1. (101) surface of α-cristobalite SiO2 with 4.9 Q³ silanols per nm², reaction O-SiH2(NEt2)* + H2O → O-SiH(NEt2)(OH)* + H2 (co-reactant's ligand exchange; following O-H* + SiH2(NEt2)2 → O-SiH2(NEt2)* + HNEt2; the grafted Si is bonded to one O of the surface), computational cell spanning 1.63 nm^2: r²SCAN+rVV10 (remark: not checked against measurements) adsorption energy prior to reaction (negative values indicate binding) -0.75 eV, energy of the separated products relative to the separated reactants -1.13 eV, net energy change from isolated reactants to isolated products at the most favorable site examined -1.27 eV, energy change on going from infinitely separated reactants to surface-bound products, before any desorb -0.72 eV